According to r2SCAN+rVV10, C₁₄H₉O₁₀S₂Yb [P1̄] has an energy above hull of 189 meV/atom, a cohesive energy of 5.32 eV/atom, a density of 2.54 g/cm³ and a formation energy with spin-orbit coupling of -0.714 eV/atom.